{"compound": "rhombohedral SnCSi6(11-20) slab", "space_group": "R3m, rhombohedral", "system": "7.5 Å thick film", "method": "PBE", "surface energy σ [J/m²]": 0.80}
{"compound": "Sn5SeTe4", "space_group": "R-3m", "system": "(11-20) surface, 8.8 Å film", "method": "r2SCAN", "remark": "doubtful: it includes the strain energy of another functional's geometry", "surface energy σ [J/m²]": 0.23}
{"compound": "orthorhombic FeCoB(010) slab", "space_group": "Ima2, orthorhombic", "system": "5.0 Å thick film", "method": "PET-OMat-S (machine-learned potential)", "surface energy σ [J/m²]": 3.18}
{"compound": "monoclinic Hf2TiMoC4(010) slab", "space_group": "C2/m, monoclinic", "system": "4.7 Å thick film", "method": "PBEsol", "surface energy σ [J/m²]": 3.59}
{"compound": "orthorhombic Hf2NbN3(001) slab", "space_group": "Cmcm, orthorhombic", "system": "8.9 Å thick film", "method": "LDA", "remark": "doubtful: it includes the strain energy of another functional's geometry", "surface energy σ [J/m²]": 1.87}
{"compound": "rhombohedral HfZrCN(11-20) slab", "space_group": "R3m, rhombohedral", "system": "9.7 Å thick film", "method": "r2SCAN", "surface energy σ [J/m²]": 3.32}
{"compound": "rutile tungsten(IV) oxide(100) slab", "system": "5.0 Å thick film", "method": "revPBE", "remark": "doubtful: it includes the strain energy of another functional's geometry", "surface energy σ [J/m²]": 1.61}
{"compound": "wurtzite CdTe", "space_group": "P63mc", "system": "(10-10) surface, 11.9 Å film", "method": "PBEsol", "surface energy σ [J/m²]": 0.24}